Simulation summary

When H in an interstitial position adjacent to Hf-site Sc in ordered Hf0.5Zr0.5O2 in Pc, #7 (polar orthorhombic phase, Hf and Zr in alternate (001) planes, charge -1, spin 1/2, about C1 symmetry, nucleus: O with 2 Hf at 2.11 to 2.27 Å and 2 Zr at 2.14 to 2.23 Å, 2.23 Å from the atom with the most spin) is calculated with HSE06 (remark: this charge is never the stable one), the a_iso(¹⁷O) is -11.6 MHz, the axial component of the ¹⁷O hyperfine tensor, (A∥ − A_iso)/2 is -5.89 MHz, the integrated spin magnetization in the atom's Voronoi volume is 0.055 electrons, the s-orbital spin population in the atom's PAW sphere is 0.001 electrons and the atomic p spin population ρ_p (PAW sphere) is 0.021 electrons.
When Nb on Hf's site next to Zr on Hf's site in monoclinic HfO2 in P21/c (charge -1, spin 1, about C1 symmetry, nucleus: O with 3 Hf at 2.12 to 2.20 Å and 1 Nb at 2.25 Å, 2.25 Å from the atom with the most spin) is calculated with r²SCAN on HSE06 geometries (remark: in a test radical the isotropic part was over 25% off the all-electron value), the a_iso(¹⁷O) is -1.02 MHz and the axial component of the ¹⁷O hyperfine tensor, (A∥ − A_iso)/2 is 0.86 MHz.
When Ga on Al's site next to a vacancy of Al in alpha-Al2O3 in R-3c (charge -2, spin 1/2, about C1 symmetry, nucleus: O with 3 Al at 1.86 to 2.00 Å, with the most spin) is calculated with PBEsol on HSE06 geometries, the a_iso(¹⁷O) is -24.7 MHz, the axial component of the ¹⁷O hyperfine tensor, (A∥ − A_iso)/2 is -84.1 MHz, the nuclear quadrupole coupling constant of ¹⁷O is -7.61 MHz and the integrated spin magnetization in the atom's Voronoi volume is 0.548 electrons.
We ran DD-PBE0 on HSE06 geometries on Ca on Zr's site next to interstitial H in monoclinic ZrO2 in P21/c (charge 0, spin 1/2, about C1 symmetry, nucleus: O with 3 Zr at 2.11 to 2.17 Å and 1 O at 2.30 Å, 2.3 Å from the atom with the most spin) (remark: this charge is never the stable one) and found that its a_iso(¹⁷O) is -50.4 MHz, its axial component of the ¹⁷O hyperfine tensor, (A∥ − A_iso)/2 is -52.7 MHz, its nuclear quadrupole coupling constant of ¹⁷O is -5.13 MHz and its integrated spin magnetization in the atom's Voronoi volume is 0.326 electrons.